Calculated properties

- moncheite (platinum ditelluride): vdW-DF-cx (remark: doubtful) mean Fermi velocity 5.413 10⁵ m/s
- Pb6SnSe7 [I4/mmm], -2% uniaxial strain along [001]: MACE-MPA-0 (machine-learned potential) volume 29 Å³ per atom
- TiSc₃N₄ [Pm3̄m], +3% uniaxial strain along [111]: SevenNet-0 (machine-learned potential) energy relative to the unstrained cell 7.787 meV/atom, uniaxial stress, positive in tension 7.926 GPa
- L11 PtCu [R3̄m], on the lattice of NiPt: DFT (LDA) (remark: doubtful) density of states within about 0.2 eV of the Fermi level 0.400 states/eV per atom
- Al₄P₃As [Cm], +1.2% biaxial strain in the (001) plane: MACE-MPA-0 (machine-learned potential) volume 22 Å³ per atom
- vacancy-ordered double perovskite cesium tellurium chloride [Fm3̄m], -1.6% uniaxial strain along [110]: DFT-PBE (remark: doubtful) electron effective mass 0.73 electron masses
- NiFe2 [C2/m]: PET-OMat-S (machine-learned potential) (remark: doubtful: it relaxed to a cell whose proportions differ from the given one's by over 8%) formation energy 0.0 eV per atom
- Ti₂SrPbO₆ [P4/mmm]: DFT-PBE calculated smallest direct gap 1.650 eV
- Zr₂Hf₃S₅Te₅ [P3m1], +1.5% biaxial strain in the (0001) plane: DFT (LDA) (remark: doubtful) density of states within about 0.4 eV of the Fermi level 0.209 states/eV per atom
- Zr₂SrBaO₆ [Amm2], +1.6% biaxial strain in the (100) plane: HSE06@PBE calculated band gap 5.1 eV
- Ta₂W [Fmmm]: PET-OMat-S (machine-learned potential) volume 17 Å³ per atom
- double perovskite cesium silver indium bromide [Fm3̄m]: DFT-r2SCAN formation energy -1.5 eV per atom